NaInGe [F4̄3m, no. 216], neutral In vacancy, 24-atom cell / DFT-r2SCAN / mean outward relaxation of the nearest neighbours around the defect 0.105 Å / max. displacement of host atoms 0.153 Å
TiSn₃S₇Se [R3m, no. 160], neutral Sn vacancy, 24-atom cell / DFT-r2SCAN / mean outward relaxation of the nearest neighbours around the defect -0.169 Å / max. displacement of host atoms 0.916 Å
AgCu₂I₄ [I4̄, no. 82], neutral Cu-on-Ag antisite, 35-atom cell / DFT-r2SCAN / mean outward relaxation of the nearest neighbours around the defect -0.202 Å / max. displacement of host atoms 0.208 Å
ordered W₀.₈Mo₀.₂S₁.₄Se₀.₆ [Cm, no. 8], neutral Mo-on-W antisite (site 2 of 4), 30-atom cell / r2SCAN+rVV10 / mean outward relaxation of the nearest neighbours around the defect 0.001 Å / max. displacement of host atoms 0.010 Å
InGa7As2Sb6 [P1], neutral As vacancy (next to 2 Ga and 2 In), 32-atom cell / DFT-PBEsol / mean outward relaxation of the nearest neighbours around the defect -0.267 Å / max. displacement of host atoms 0.701 Å
AgBi₂F₈ [C2/m, no. 12], neutral F vacancy (next to 2 Ag), 33-atom cell / DFT-r2SCAN / mean outward relaxation of the nearest neighbours around the defect 0.016 Å / max. displacement of host atoms 0.390 Å
GaAl2PSb2 [P3m1], neutral P-on-Sb antisite (next to 3 Al and 1 Ga), 54-atom cell / DFT-r2SCAN / mean outward relaxation of the nearest neighbours around the defect -0.197 Å / max. displacement of host atoms 0.218 Å
ordered GaTe₀.₂₅S₀.₇₅ [P3m1, no. 156], neutral Te-on-Ga antisite (site 4 of 4), 32-atom cell / r2SCAN+D3(BJ) / mean outward relaxation of the nearest neighbours around the defect 0.340 Å / max. displacement of host atoms 0.343 Å